Computed values

DFT (r2SCAN) gives orthorhombic HfSrO₃ (No. 62) a density of 7.64 g/cm³, an energy above competing phases of -49 meV/atom and a cohesive energy of 6.99 eV/atom. In experiments on it, the density is 7.6 g/cm³ (orthorhombic perovskite). DD-r²SCANH gives BeSiN₂ (No. 92) an excess of the least direct gap over the band gap by DD-r2SCANH of 0.24 eV. DFT (r2SCAN) gives ZrScF₇ (No. 1) a theoretical least direct gap of 6.02 eV. hybrid DFT (HSE06) predicts that ThNH (R-3m) has a theoretical band gap of 2.65 eV. VASP (HSE06 single points, Freysoldt) gives threefold-coordinated oxygen vacancy adjacent to Ti and Al in HfO₂ at Δμ(O) = −1.7 eV a depth of the first electron of 2.33 eV, a correlation energy U of 1.29 eV and a binding energy of 1.71 eV. r²SCAN+rVV10 predicts that TlPO₃ (No. 20) has a magnetic moment of 0.00 μB/atom. DFT (r2SCAN) gives a (001)-oriented surface of Ir₂CoLuB₂ (No. 65) (spin-unpolarized) a surface energy of 2.48 J/m2. hybrid DFT (HSE06) gives Al₂SrS₄ (No. 97) a theoretical least direct gap of 5.02 eV. DFT (LDA) gives Ga₂Ir₂La (No. 129) a magnetic moment of 0.00 μB/atom. DFT (r2SCAN) gives Th2Hf2GeSb (I4mm) a volume of 25.5 Å³/atom. DFT (r2SCAN) predicts that FeB-type CuLa has a density of 6.84 g/cm³, an energy above competing phases of -9 meV/atom, a cohesive energy of 4.08 eV/atom and a states at Fermi level of 0.57 per eV per atom. DFT (r2SCAN) gives tetragonal YOCl an electronic permittivity by r2SCAN of 3.98. DFT (r2SCAN) gives NpGe₃ (No. 123) a lead of parallel spins over the best other order of -171 meV per magnetic atom. DFT (r2SCAN) predicts that Ga₂Hf₄C₃ (No. 164) has a formation energy of -0.80 eV/atom. Our DFT code (r²SCAN) gives gallium-doped Si–5% Ge alloy grown at 900 °C with a dopant concentration of 10^20.41 cm⁻³ a log10 of the holes per cm³ of 20.41, an acceptor level of 0.0382 eV and a log10 of the compensating charge per cm³ of 13.82. DFT (r2SCAN) predicts that Ti₄YLuSi₂ (No. 38) has a largest atomic moment of 0.54 μB, a magnetisation of 0.00 T and a size of the spin polarisation at Fermi level of 0.0 %.